According to r2SCAN, with independent particles, cubic VPd6Al [Fm-3m] (gap: HSE06, wavelength: 365, period: 100, width: 30, height: 150) has a n_film(365 nm) of 1.88 and a k_film(365 nm) of 3.18.